{"formula": "a shorted capacitor of wurtzite Al0.67Sc0.33N (0001) between Pt(111) electrodes", "case": "8 cation planes thick, ordered alloy with zigzag chains of the rarer cation, fcc Pt strained to fit the film, abrupt single-domain model, with Ru in place of the metal of the electrode's first plane at its top interface, polarized toward the top interface, at the interface that the polarization points away from", "xc": "r²SCAN+rVV10", "remark": "not checked against measurements", "areal number density of film Al to electrode Pt contacts [per nm²]": 21.7, "smallest interatomic separation between film-side Al and electrode-side Pt [Å]": 3.01, "mean interfacial bond length between film Al and electrode Pt [Å]": 3.05}